Calculated properties

formula & system & theory & quadrupole coupling eQVzz/h of ⁷⁵As [MHz] & net spin on the atom (in its Voronoi cell) [electrons] \\
\hline
zinc-blende gallium arsenide & Ga vacancy complexed with substitutional B on the Ga site (VGa–BGa), charge -2, spin 1/2, about Cs symmetry, nucleus: As with 1 B at 2.16 Å and 3 Ga at 2.49 Å, 3.48 Å from the atom with the most spin & PBEsol on HSE06 geometries & 26.5 & 0.032 \\